First-principles data

We ran transition-state theory on optB88-vdW//r²SCAN+rVV10 on the reaction aniline → NHPh* + H* (by N-H scission) on Cu2O(100) with 5.6 bridging OH per nm² (a model of copper's native oxide) (1.43 nm² cell, gas at 10 Pa) (remark: r2SCAN+rVV10 missed its lab check on sticking probabilities; the product can fall back, so it assumes a further step that takes 1 s; with estimated vibrations) and found that its log10 of the net rate per site in s⁻¹, ignoring competing reactions (150 °C) is -3.6, its log10 of the net rate per site in s⁻¹, ignoring competing reactions (250 °C) is -5.6, its log10 of the net rate per site in s⁻¹, ignoring competing reactions (350 °C) is -7.0 and its log10 of the net rate per site in s⁻¹, ignoring competing reactions (450 °C) is -7.9.
When the reaction Si-O + HF → Si-F + H-O of one molecule with one Si-O bond in densified amorphous SiO2 (at one 1.63 Å bond picked as typical, with the attacked Si bonded to 4 O, and the leaving O to 2 Si at an angle of 131° to the bond) is calculated with r²SCAN+rVV10 (remark: the glass is a bond-switching model), the zero-point correction to the energy of the molecule beside the bond before it reacts (relative to the free gas and the empty glass) is 0.08 eV and the zero-point correction to the reaction energy (from the free gas and the empty glass) is 0.10 eV.
We ran HSE06 on r²SCAN geometries on an ordered alloy with As on 1 of 16 Si sites in silicon in #227 (Si15As (F-43m), uncharged cell, pure shear stress on (111) along [11-2], other stresses zero) (remark: not checked against measurements; a rough estimate, from a coarse k-mesh; earlier instabilities weren't tested) and found that its ideal shear strength (estimated at r2SCAN's peak strain) is 9.99 GPa.
When NbI surface species on a NbSi2(10-12) slab with silicon termination is calculated with r²SCAN+rVV10//rev-vdW-DF2 (remark: the same calculation in rev-vdW-DF2 missed its lab check), the formation energy (against Nb(s), HI(g) and H2(g)) is -2.28 eV.
We ran HSE06-D3(BJ) on r²SCAN+rVV10 geometries on parallel-stacked bilayer MoS2 at the midpoint of the sliding path from AbA BcB to AbA CaC (under +4% biaxial strain, stacking listed bottom to top, anions in uppercase) (remark: not checked against measurements; sensitive to the layer spacing, which this method didn't relax) and found that its energy relative to AbA BcB stacking is 27.10 meV per unit cell.
We ran optB88-vdW//rev-vdW-DF2 on the reaction RuOF4(g) + 3 HCOOH(g) → Ru(s) + 3 CO2(g) + H2O(g) + 4 HF(g) (remark: this method missed its lab check, putting depositions too far uphill) and found that its electronic reaction energy is -4.47 eV, its reaction free energy with each gas at 1 bar (200 °C) is -7.03 eV, its reaction free energy with each gas at 1 bar (300 °C) is -7.53 eV and its reaction free energy with each gas at 1 bar (400 °C) is -8.03 eV.
When O3 adsorbed on chlorinated monoclinic HfO2(-111), with 2.3 terminal Cl and 6.9 bridging Cl per nm² (coverage 0.76 per nm², intact) is calculated with ωB97M-V//r²SCAN+rVV10 (remark: not checked against measurements; at best metastable, as a reacted form is lower in r2SCAN+rVV10), the adsorption energy (negative if bound) is -0.22 eV.
We ran scalar-relativistic r²SCAN on an isolated pair of neutral Te and Hf atoms (lowest electronic state found, positive if the Hf end is positive) and found that its dipole moment (0.9 Å apart) is 4.13 D, its dipole moment (1 Å apart) is 3.63 D, its dipole moment (1.1 Å apart) is 0.64 D, its dipole moment (1.2 Å apart) is -0.73 D, its dipole moment (1.3 Å apart) is -0.61 D and its dipole moment (1.4 Å apart) is -0.53 D.
When F interstitial at the Σ5 (310)[001] symmetric tilt grain boundary in CsCl-type NiAl (A = 0.78 nm² per solute) is calculated with RPBE (remark: not checked against measurements), the Rice-Wang change in the work of separation per solute atom (negative if embrittling) (solute at its most stable site on either fracture surface) is -2.70 eV.
We ran HISS on interstitial rhodium in β-silicon nitride (total spin moment of 0 μB in the -1 charge state and 1 μB in the -2 charge state) (remark: one charge is never the lowest (negative U); such values missed their lab check) and found that its vertical photoionization energy (electron release from charge -2) is 1.30 eV and its vertical emission energy if radiative (hole capture at charge -2) is 5.32 eV.
We ran transition-state theory on RPBE//r²SCAN+rVV10 on the etch step (*C)2SiH2 + H(g) → (*C)SiH3 + *C• (H• breaking the Si-C back bond, from the Si side; once the site has reacted with 1 H2) on 4H-SiC(0001), with one H on each top Si atom (0.98 nm² cell) (remark: r2SCAN+rVV10 missed its lab check on barriers; a lower path may exist; on the hexagonally stacked one of this polytype's two terraces; semilocal DFT tends to lower or remove radicals' barriers) and found that its log10 of the rate of crossing the barrier in s⁻¹ (from the gas at 1 Torr, per free site, 25 °C) is 1.0, its log10 of the rate of crossing the barrier in s⁻¹ (from the gas at 1 Torr, per free site, 250 °C) is 2.8 and its log10 of the rate of crossing the barrier in s⁻¹ (from the gas at 1 Torr, per free site, 600 °C) is 3.9.
We ran HSE06 on r²SCAN geometries on an O atom (bonded to 3 In and 1 Ga at 1.78 to 2.43 Å) in reduced-density amorphous InGaZnO4 (ρ = 5.53 g cm⁻³) (defect-free, melt-quenched sample 3) (remark: such values missed their lab check; a learned potential made the glass) and found that its quadrupole coupling C_Q of ¹⁷O is -3.54 MHz.
When the gas-phase reaction HfCp2Cl2 + Si(OH)(CH3)(OSiH3)2 → Hf(OSi(CH3)(OSiH3)2)Cp2Cl + HCl (second reactant: a molecular model of a silanol beside a methyl; surface modeled: a low-k organosilicate) is calculated with transition-state theory with Eckart tunneling on ωB97M-V//ωB97X-D3(BJ) (remark: not checked against measurements; overstated, as the saddle lies below the reactants), the log10 of the reaction probability per collision (100 °C, high-pressure limit) is -6.8, the log10 of the reaction probability per collision (200 °C, high-pressure limit) is -7.1, the log10 of the reaction probability per collision (300 °C, high-pressure limit) is -7.3 and the log10 of the reaction probability per collision (400 °C, high-pressure limit) is -7.5.
We ran r2SCAN on a palladium dopant on a magnesium site in magnesium oxide in #225 (remark: the spin is unsure) and found that its local moment on the Pd atom (charge 0, in its PAW sphere) is 1.31 μB and its local moment on the Pd atom (charge -1, in its PAW sphere) is 0.77 μB.
We ran r²SCAN+rVV10 on vacancy-compensated Y-doped Pca2₁ HfO2, Y on 6.25% of cation sites and vacancies on 1.56% of O sites (coherently strained (001) film, +1% biaxial, disorder represented by one Hf30Y2O63 quasirandom cell, single ferroelectric domain, 1-axis long, 3-axis parallel to the fluorite-referenced polarization) (remark: not checked against measurements) and found that its piezoelectric constant d33,f of a clamped film (along its normal) is -4.32 pm/V.
We ran LC-ωPBE-D3(BJ)/SMD//B3LYP-D4 on the aqueous cleavage of the Si-Si bond of Si(AsH2)(SiH3)(OH)-SiH3 (a cluster model of silicon with arsenic) by HF2⁻ (3 added explicit waters, c(etchant) = 1 mol/L, along the associative path) (remark: this method missed its lab check) and found that its Gibbs energy of the reactant complex relative to the separated reactants (25 °C) is 22.7 kJ/mol, its Gibbs energy of the first transition state relative to the separated reactants (Si-F forms, 25 °C) is 55.9 kJ/mol, its Gibbs energy of the first intermediate relative to the separated reactants (adduct, 25 °C) is 38.6 kJ/mol, its Gibbs energy of the second transition state relative to the separated reactants (Si-Si breaks, 25 °C) is 93.2 kJ/mol, its Gibbs energy of the second intermediate relative to the separated reactants (with the bond broken and a new group on the center, 25 °C) is 80.4 kJ/mol and its Gibbs energy of the product complex relative to the separated reactants (25 °C) is -77.4 kJ/mol.